DFT results

Formula  System  Functional  Remark  Smallest separation between an Mo atom of the molecule and an O atom of an inhibitor [Å]  Height of the precursor's Mo relative to the undisturbed layer's topmost non-H atom [Å]  Q_Bader(adsorbate) [e]
a-SiO2 with an OH site density of 4.1 sites/nm²  MoO2Cl2 adsorbed on a full inhibitor layer of HCOOH (bound by HCOOH + OH* → CHO2* + H2O; 4.1 per nm²), 1.45 nm² cell  r2SCAN+rVV10  one patch of a glass that a learned potential made; the slab has a lower form  2.61  -0.8  -0.03
amorphous Ta2O5 with 4.7 OH per nm²  MoO2Cl2 adsorbed on a full inhibitor layer of acetic acid (bound by AcOH + OH* → C2H3O2* + H2O; 3.9 per nm²), 1.27 nm² cell  r2SCAN+rVV10  one patch of a glass that a learned potential made; the slab has a lower form  2.14  -1.0  -0.15
model native oxide of W: a-WO3, 4.1 OH nm⁻²  MoO2Cl2 adsorbed on a full inhibitor layer of acetic acid (bound by AcOH + OH* → C2H3O2* + H2O; 3.4 per nm²), less one molecule per cell,, 1.46 nm² cell  r2SCAN+rVV10  one patch of a glass that a learned potential made  2.27  0.0  -0.09
NH2/NH-terminated amorphous Si3N4 (4.3 NH2/nm², 4.3 NH/nm²)  MoCl5 adsorbed on a full inhibitor layer of acetylacetone (enol) (bound by Hacac + NH2* → C5H7O2* + NH3; 3.4 per nm²), 1.16 nm² cell  r2SCAN+rVV10  one patch of a glass that a learned potential made; the slab has a lower form  2.01  1.5  -0.25